DFT results

Compound, System, Functional, Remark, Result
the aqueous cleavage of the In-Sb bond of InCl2(H2O)-SbH2 (a cluster model of InSb) by OH⁻, "3 further explicit waters, etchant at 1 mol/L, hydrolysis", LC-ωPBE-D3(BJ)/SMD//B3LYP-D4, "this method missed its lab check; the change with temperature is unreliable; the metal has fewer neighbors than in many solids, so may react far more easily than its film; the metal may hold too few waters; ωB97M-V's barriers on metals are below measured ones", decadic logarithm of the Eyring–Polanyi rate per bond in s⁻¹ at 80 °C with etchant at 1 mol dm⁻³ -5.0
aqueous-phase Si–N bond breaking by HF in silicon nitride modeled by the Si(NHSiH3)(NH2)2-NHSiH3 cluster, "3 additional explicit water molecules, 1 M etchant, associative mechanism", ωB97M-V/C-PCM//B3LYP-D4, "this method missed its lab check; the change with temperature is unreliable; probably overstates the barrier, as another protonated group would leave first; ωB97M-V's Si-N barriers are far below those from measured etch rates", decadic logarithm of the Eyring–Polanyi rate per bond in s⁻¹ at 80 °C with etchant at 1 mol dm⁻³ 2.0
aqueous cleavage of the Si-Si bond of Si(OSiH3)(SiH3)(OH)-SiH3 (a cluster model of silicon with oxygen) by water, "associative route in pure H₂O, 3 explicit waters in addition to the reactants", PBE0-D3(BJ)/SMD//B3LYP-D4, this method missed its lab check; the change with temperature is unreliable, log10(k_Eyring/s⁻¹) per bond at 80 °C in pure water -0.8; log10(k_Eyring/s⁻¹) per bond at 160 °C in pure water 0.1
the aqueous cleavage of the Si-Si bond of SiH2(SiH3)-SiH3 (a cluster model of silicon) by F⁻, "1 further explicit water, etchant at 1 mol/L, associative path", PBE0-D3(BJ)/SMD//B3LYP-D4, "this method missed its lab check; the change with temperature is unreliable; rough, as its top isn't a saddle; with so few waters the separated reactants lie too high, so the etchant seems too reactive", decadic logarithm of the Eyring–Polanyi rate per bond in s⁻¹ at 80 °C with etchant at 1 mol dm⁻³ 1.4
Si-O bond breaking by HF2⁻ in the water-solvated Si(OSiH3)2(CH3)-OSiH3 cluster model of a low-permittivity organosilicate, "3 additional explicit water molecules, 1 M etchant, associative mechanism", LC-ωPBE-D3(BJ)/SMD//B3LYP-D4, this method missed its lab check; the change with temperature is unreliable, decadic logarithm of the Eyring–Polanyi rate per bond in s⁻¹ at 80 °C with etchant at 1 mol dm⁻³ 0.6
aqueous cleavage of the Ti-N bond of Ti(NH2)3-NHTi(NH2)3 (a cluster model of a nitrogen-rich nitride of Ti) by HO2⁻ (keeping its O-O bond), "adduct-free direct pathway, 1 M etchant, 3 added explicit waters", ωB97M-V/C-PCM//B3LYP-D4, "this method missed its lab check; the change with temperature is unreliable; the metal has fewer neighbors than in many solids, so may react far more easily than its film; the metal may hold too few waters; ωB97M-V's barriers on metals are below measured ones; forms with a further bridge, which can be much lower, were left out", decadic logarithm of the Eyring–Polanyi rate per bond in s⁻¹ at 80 °C with etchant at 1 mol dm⁻³ 10.9
aqueous cleavage of the Si-O bond of Si(OH)3-OC2H5 (a cluster model of deposited SiO2) by F⁻, "3 additional explicit water molecules, 1 M etchant, associative mechanism", r²SCAN-D4/SMD//B3LYP-D4, this method missed its lab check; the change with temperature is unreliable, decadic logarithm of the Eyring–Polanyi rate per bond in s⁻¹ at 80 °C with etchant at 1 mol dm⁻³ 1.7
HF2⁻-induced splitting of the Si–N bond of the water-solvated silicon nitride cluster SiF3-NHSi(OH)3, "3 additional explicit water molecules, 1 M etchant, associative mechanism", PBE0-D3(BJ)/SMD//B3LYP-D4, this method missed its lab check; the change with temperature is unreliable; ωB97M-V's Si-N barriers are far below those from measured etch rates, decadic logarithm of the Eyring–Polanyi rate per bond in s⁻¹ at 80 °C with etchant at 1 mol dm⁻³ 9.0